Simulation summary

According to transition-state theory on RPBE with PBEsol's prefactor, a single Ir adatom at a triangular-microfacet step edge (B step) on the (111) face of Rh (remark: the same calculation in r2SCAN+rVV10 missed its lab check on barriers; the adatom is metastable, as it's lower once it enters or rearranges the surface) has a Γ_hop per path on the terrace at 25 °C of 1.4e+08 s⁻¹, a Γ_hop per path on the terrace at 100 °C of 9.6e+08 s⁻¹, a Γ_hop per path on the terrace at 250 °C of 8.7e+09 s⁻¹ and a Γ_hop per path on the terrace at 400 °C of 2.9e+10 s⁻¹.

According to transition-state theory on PBEsol with r2SCAN+rVV10's prefactor, Cu/Cu(111), single adatom at an A-type step with alternating Cu and Al edge atoms (remark: the same calculation in r2SCAN+rVV10 missed its lab check on barriers; the added element's arrangement is assumed; only a scale, as the barrier is under 3 kT) has a Γ_hop per path on the terrace at 25 °C of 2.2e+11 s⁻¹, a Γ_hop per path on the terrace at 100 °C of 3.5e+11 s⁻¹, a Γ_hop per path on the terrace at 250 °C of 5.7e+11 s⁻¹ and a Γ_hop per path on the terrace at 400 °C of 7.6e+11 s⁻¹.